First-principles data

PET-OMat-S (machine-learned potential) gives Ag2Al4Cu in Imm2 a bulk modulus of 91 GPa.
PBEsol gives Pt2Ta in I4/mmm a bulk modulus of 278 GPa.